According to RPBE on rescaled rev-vdW-DF2 geometries, interstitial N in the subsurface region of the Si/Ti-terminated C54 TiSi2(131) surface (axes a < b < c, the most weakly bound atom of an adsorbed layer of 9.5 N atoms/nm² (7 per cell), with the others left on the surface, most stable site 2.15 to 4.3 Å deep) (remark: the same calculation in rev-vdW-DF2 missed its lab check on pure metals; the layer reconstructs the surface, and other reconstructions may be lower) has an E − E(N on surface) of 1.69 eV.